Calculated properties

W(110)/a-SiO2/W(110) sandwich structure with 1.8 additional oxygen atoms per square nanometre, interface 1 by LAK (remark: one small model of the interface; the same calculation in HSE06 failed its lab check on electron barriers) -> barrier for holes between the metal Fermi level and the oxide valence band edge 3.95 eV
Cu (copper) [Fm-3m, #225], migration of a substitutional Al impurity atom into a neighboring V_Cu, 2.53 Å jump with fractional vector 0, 0.5, 0.5 by RPBE (remark: not checked against measurements) -> activation barrier for the jump 0.56 eV
In-Ga-Zn oxide (amorphous, 5:1:3 metal atomic ratio), Zn atom (bonded to 4 O; 2.89 Å from the defect) at interstitial H (charge -1; as a hydroxyl; nearest metals Zn at 2.4 Å, In at 2.6 Å, Zn at 2.6 Å, In at 2.7 Å and Zn at 2.9 Å) by r²SCAN (remark: such values missed their lab check; a learned potential made the glass; it may ionize in a larger cell; metals trap two of the electrons, and in HSE06 such forms are almost never as stable as charge +1; includes a lasting rearrangement of the glass) -> ⁶⁷Zn quadrupole coupling C_Q (eQV_zz/h) -16.7 MHz, EFG asymmetry parameter η 0.45
dissociative (e,2e) ionization of gas-phase WCl(NH2) to NH2⁺ and neutral WCl by ωB97M-V//ωB97X-D3(BJ) (remark: not checked against measurements; a ground state's spin is unsure) -> thermodynamic energy threshold E_thr at 0 K 15.30 eV
fluorinated MgO(111), with 13.1 bridging F per nm², recoil ejection of MgF from the surface, kick along the outward normal to the group MgF as a whole with ligands that it shared with its neighbours, which has 3 Mg-O, 2 Mg-F and 2 F-Mg bonds to the surface and whose Mg lies 0.96 Å below the highest atom, 0.91 nm² cell at 0 K, one trajectory after a recoil of 14.01 eV by r2SCAN molecular dynamics -> Ek of MgF normal to the surface (t = 6.94 fs) 12.55 eV, Ek of MgF normal to the surface (t = 14.3 fs) 10.62 eV, Ek of MgF normal to the surface (t = 21.82 fs) 9.54 eV, Ek of MgF normal to the surface (t = 29.54 fs) 8.53 eV, Ek of MgF normal to the surface (t = 37.98 fs) 7.42 eV, Ek of MgF normal to the surface (t = 47.43 fs) 6.19 eV
Si(100)-(2×1), with one F on each dimer atom, etch step (*Si)2(*SiF)SiF + MeOH(g) → (*Si)2(*SiF)Si(OCH3) + HF(g) (MeOH replacing F), 1.18 nm² cell by transition-state theory on HSE06-D3(BJ)//r2SCAN+rVV10 with a ωB97M-V cluster correction (remark: r2SCAN+rVV10 missed its lab check on barriers) -> log10 reaction rate (s⁻¹ per free site, from gas, 1 Torr, 25 °C) -4.9, log10 reaction rate (s⁻¹ per free site, from gas, 1 Torr, 250 °C) -2.1, log10 reaction rate (s⁻¹ per free site, from gas, 1 Torr, 600 °C) -0.5, decadic logarithm of the barrier-crossing rate constant in s⁻¹ from the adsorbed state at 25 °C -1.5, decadic logarithm of the barrier-crossing rate constant in s⁻¹ from the adsorbed state at 250 °C 4.4, decadic logarithm of the barrier-crossing rate constant in s⁻¹ from the adsorbed state at 600 °C 7.5
ferroelectric orthorhombic zirconium oxide, chlorine-on-oxygen substitution, on the 4a site with 3 Zr + 1 O neighbours at a mean 2.23 Å by DD-RSH-CAM -> minimum Cl–Zr interatomic distance in charge state +1 2.39 angstrom, Cl displacement from the ideal lattice site, charge state +1 0.30 angstrom, minimum Cl–Zr interatomic distance in charge state -1 2.43 angstrom, Cl displacement from the ideal lattice site, charge state -1 0.27 angstrom
C [Fd-3m], interstitial Li, charge -1, no free-carrier scattering, 1e20 defects/cm³ by HSE06 (partly with r2SCAN force constants) + T-matrix and Boltzmann transport (remark: the same calculation in r2SCAN missed its lab check on dopants that give free carriers; from a small supercell, whose images affect the defect strongly) -> κL (300 K, boundary MFP 20 nm) 64.1 W/m-K, κL (300 K, boundary MFP 100 nm) 179 W/m-K, κL (300 K, boundary MFP 1000 nm) 424 W/m-K
a-In-Ga-Zn-O (In:Ga:Zn = 1:3:6) containing an O_i defect by HSE (remark: a learned potential made the glass; not checked against measurements, and a related check on crystals missed) -> site-to-site standard deviation of the 0/-2 thermodynamic transition level 0.12 eV, σ[ε(0/-2) − EV] over sites 0.22 eV
InGaZnO4 [P2/m], interstitial H next to interstitial O, with its cations ordered, net spin 1 μB at charge 0 and 0 μB at charge -1 by DD-r2SCAN (remark: one charge is never the lowest (negative U); such values missed their lab check) -> photon energy of vertical emission on electron capture at charge 0, if radiative 0.34 eV, E_abs for electron photoemission to the conduction band from q = -1 (vertical) 3.30 eV, vertical emission energy for radiative capture of a hole by the defect in charge state -1 0.78 eV, E_opt (vertical), hole photoionization to the valence band from charge 0 3.74 eV
zinc-blende-type Al0.67Sc0.33N alloyed with Ti, with cation-site fractions of 6.25% Ti and 2.08% compensating vacancies, stress-free, one quasi-random Al28Sc16Ti3N48 cell by DFT-LDA (remark: not checked against measurements) -> a lattice parameter 4.515 angstrom
AlF3 adsorbed on Al-terminated Al3Ta(110) by detailed balance with unit sticking on optB88-vdW//rev-vdW-DF2 (remark: the same calculation in rev-vdW-DF2 missed its lab check on binding energies) -> log10 of the thermal desorption rate constant k_des in s⁻¹ at 200 °C -8.2, log10 of the thermal desorption rate constant k_des in s⁻¹ at 300 °C -3.9, log10 of the thermal desorption rate constant k_des in s⁻¹ at 400 °C -0.9
bare W(110), methoxo(methyl)bis(methylcyclopentadienyl)hafnium adsorbed on a full inhibitor layer of butanal (bound by butanal → C4H7O* + ½ H2; 4.0 per nm²), 1.48 nm² cell by transition-state theory on optB88-vdW//r2SCAN+rVV10 (remark: not checked against measurements; with estimated vibrations) -> molecular desorption activation energy from the local Arrhenius slope at 250 °C 0.84 eV, log10(k_des/s⁻¹) for molecular desorption at 150 °C 8.8, log10(k_des/s⁻¹) for molecular desorption at 250 °C 10.7, log10(k_des/s⁻¹) for molecular desorption at 350 °C 12.0
substitutional fluorine impurity (F_O) in an amorphous oxide of Ga and Zn in the atomic ratio 1:5, charge +1, as a fluoride ion, with F bonded to Ga at 1.83 Å, Zn at 2.01 Å by r²SCAN (remark: a learned potential made the glass) -> harmonic wavenumber of the highest localised defect vibration (host immobilised) 503 cm^-1, Bader charge of that F -0.77 e
beta-gallia, interstitial manganese atom, in the growth that favours it most, with chemical potentials relative to the elements of -0.87 eV for Mn by r2SCAN with HSE06 band edges (remark: a lower state may be missing; an unsure finite-size correction; not checked against measurements) -> defect formation energy of the +5 charge state for EF at the valence band edge -6.43 eV, defect formation energy of the +4 charge state for EF at the valence band edge -7.14 eV, defect formation energy of the +3 charge state for EF at the valence band edge -5.19 eV
AlHF2(a) → AlHF(a) + F(a) on the Ir(111) facet by RPBE//rev-vdW-DF2 (remark: a bond is so stretched that an adsorbate may be little more than its pieces; the barrier may be too low, as DFT didn't follow the whole path; the barrier may be far too high, as the path may not begin at the reactant's lowest pose) -> energy barrier for the surface reaction from the adsorbed initial state 2.64 eV
wurtzite-type AlN with lanthanum substituted on 16.7% of the cation sites, (0001) film at +1% biaxial strain, one quasi-random Al40La8N48 cell, lowest unconstrained path found for polarization reversal in 48 formula units by r2SCAN+rVV10 -> V‡ per cation site 24.31 Å3, lattice parameter ratio c/a of the transition-state structure 1.594, theoretical band-gap energy (at the transition state) 2.59 eV
aqueous C4H16N3³⁺, singlet, protonated at amine N ×3; ligand, in any protonation state: diethylenetriamine by ωB97M-V/SMD//B3LYP-D4 with 12 explicit outer waters -> average net IAO charge on all outer waters combined 0.47 e
an isolated pair of neutral Al and Se atoms, lowest electronic state found, head-on collision, by centre-of-mass energy by scalar-relativistic LDA (remark: not checked against measurements) -> internuclear separation at closest approach for E = 1 eV 1.617 angstrom, internuclear separation at closest approach for E = 3 eV 1.559 angstrom, internuclear separation at closest approach for E = 10 eV 1.422 angstrom, internuclear separation at closest approach for E = 30 eV 1.212 angstrom, internuclear separation at closest approach for E = 100 eV 0.925 angstrom, internuclear separation at closest approach for E = 1000 eV 0.4801 angstrom
alpha-quartz silicon dioxide, nitrogen-on-oxygen substitution, charge +1, spin 1, about C1 symmetry, nucleus: Si with 3 O at 1.58 to 1.59 Å and 1 N at 1.80 Å, 1.8 Å from the atom with the most spin by PBEsol on HSE06 geometries (remark: HSE06, which gave the structure, may spread the hole too far) -> Voronoi spin population of the atom -0.003 electrons
polar Pca2₁ phase of ZrO2 with 6.25 cat.% Y and compensating vacancies on 1.56% of O sites, (111) film at -2% biaxial strain, one quasi-random Zr30Y2O63 cell by r²SCAN (remark: not checked against measurements) -> theoretical band-gap energy (counting any defect levels) 3.77 eV
coherent epitaxial Ir film on Cu(110) by r2SCAN+rVV10 (remark: this method missed its lab check on wetting) -> energy per atom to add ML 1, referenced to strain-free bulk metal (negative if wetting) 1.09 eV, differential formation energy per atom of monolayer 2 (reference: unstrained bulk metal) 0.11 eV, differential formation energy per atom of monolayer 3 (reference: unstrained bulk metal) 0.54 eV, Δγ = (EML/sub − E_sub − N E_bulk)/A 1.95 J m⁻², binding energy per atom of the first monolayer relative to free atoms (positive = bound) 6.49 eV, energy cost per atom of placing the first monolayer in the second layer, with the substrate's top layer above it -0.65 eV
a-HfO2 with a surface OH coverage of 6.7 per nm², reaction O-H* + Hf(MeCp)2Me(OMe) → O-Hf(MeCp)2(OMe)* + CH4 (Hf(MeCp)2Me(OMe) = methoxo(methyl)bis(methylcyclopentadienyl)hafnium) at a full inhibitor layer of butylphosphonic acid (bound by BuPO3H2 + OH* → PC4H10O3* + H2O; 3.3 per nm²), 1.19 nm² cell, gas at 10 Pa by transition-state theory on HSE06-D3(BJ)//r2SCAN+rVV10 (remark: not checked against measurements; a spectator ligand has slipped on or left its metal; an unconfirmed saddle; one patch of a glass that a learned potential made; the separated products may be too high; with estimated vibrations) -> log10 of the net rate per site in s⁻¹ at 150 °C, ignoring competing reactions -25.3, log10 of the net rate per site in s⁻¹ at 250 °C, ignoring competing reactions -21.4, log10 of the net rate per site in s⁻¹ at 350 °C, ignoring competing reactions -18.7
polar orthorhombic (Pca21) Hf0.5Zr0.5O2 with Al on 3.12% of the cation sites and F on 1.56% of the anion sites, stress-free, one quasi-random Zr16Hf15AlO63F cell, single domain, axis 1 the long one and 3 along the polarization as counted from fluorite by r²SCAN (remark: not checked against measurements) -> 33 component of the piezoelectric strain tensor d -1.6 pm/V, 31 component of the piezoelectric strain tensor d -4.9 pm/V, 32 component of the piezoelectric strain tensor d -2.2 pm/V, 15 component of the piezoelectric strain tensor d -4.8 pm/V, 24 component of the piezoelectric strain tensor d 7.4 pm/V, d33,f with in-plane substrate clamping, along c -3.56 pm/V
β-silicon nitride, niobium-on-silicon substitution, in its lowest form at each charge by DD-r2SCAN (remark: the supercell may bias an open shell's anisotropy; not checked against measurements) -> P_min (q = 0), lowest principal value of the elastic dipole tensor Pij (P > 0 for expansion) 11.0 eV, median of the three elastic dipole tensor eigenvalues for the defect with charge 0 (positive when the crystal tends to expand) 19.0 eV, largest eigenvalue of the defect force-dipole tensor at charge 0 (positive when the defect expands the lattice) 23.9 eV
a-Ta2O5 with a surface OH coverage of 4.7 per nm², reaction O-[C3H9Si]* + Ru(EtCp)2 → O-Ru(EtCp)* + [C3H9Si]EtCp (Ru(EtCp)2 = bis(ethylcyclopentadienyl)ruthenium) at a full inhibitor layer of (dimethylamino)trimethylsilane (bound by SiMe3(NMe2) + H* → SiC3H9* + C2H7N; 3.9 per nm²), less one molecule per cell,, 1.27 nm² cell by r2SCAN+rVV10 (remark: not checked against measurements; one patch of a glass that a learned potential made; the slab has a lower form) -> reaction energy with the products still adsorbed, referenced to the separated reactants 2.05 eV, reaction energy including product desorption, relative to the separated reactants 2.94 eV
Si3Ge (P-4m2) with As on 2.08% of the Ge sites (2.5×10²⁰ cm⁻³), ordered alloy, periodic array of neutral dopants, at the undoped r2SCAN lattice, no spin-orbit coupling by r²SCAN (remark: not checked against measurements; the sampled k-points may miss some valleys) -> penetration of the Fermi level into the conduction band 0.253 eV
GaAs [F-43m], C on Ga's site at the antiphase boundary on (110), after sliding sideways from the ideal structure, charge +1, relative to its site in the bulk by r2SCAN (VASP) (remark: not checked against measurements; the reference site may not be converged) -> E_site at d = 0.9 Å from the fault center (neighbors: 1 Ga, 3 As) -0.837 eV, site energy at 3.0 Å from the fault center with 4 As neighbors 0.076 eV, site energy at 5.0 Å from the fault center with 4 As neighbors -0.090 eV, site energy at 7.0 Å from the fault center with 4 As neighbors 0.079 eV
tetragonal (P42/nmc) ZrO2 with Zn on 6.25% of the cation sites and compensating vacancies on 3.12% of the O sites, stress-free, one quasi-random Zr30Zn2O62 cell by r2SCAN+rVV10 -> average Born effective charge of Zn 2.41 e, average Born effective charge of Zr 5.37 e, average Born effective charge of O -2.68 e
rock-salt lanthanum monoselenide [Fm-3m, #225], r2SCAN structure by LAK (remark: without dispersion, so weakly bound layers or chains may lie too far apart) -> ρλ at constant λ 12.3 ×10⁻¹⁶ Ω m²
IrAl [Pm-3m, #221], γ-line for a rigid shift of 1/2[1-11] on the (110) plane, under 3% compressive strain along the plane's normal, counting the work against that constant stress by r²SCAN -> magnitude of the slip vector 2.593 angstrom
amorphous In-Ga mixed oxide with a molar In-to-Ga ratio of 1:5, O atom (neighbours Ga at 1.89 Å (which has 5 O), Ga at 2.00 Å (6 O), In at 2.12 Å (4 O), Ga at 2.25 Å (6 O); 4.35 Å from the defect) at an O vacancy holding one H (charge 0; as H on metal; the missing O was bonded to 3 Ga; nearest metals Ga at 1.8 Å, Ga at 1.9 Å, Ga at 2.2 Å, Ga at 3.3 Å and In at 3.9 Å) by HSE06 on r2SCAN geometries (remark: a learned potential made the glass; the structure isn't a minimum in HSE06; this form is never the stable one in HSE06) -> s-channel spin population in the atom's projector augmented-wave sphere 0.010 electrons, l = 1 projected spin population in the atom's PAW augmentation sphere 0.093 electrons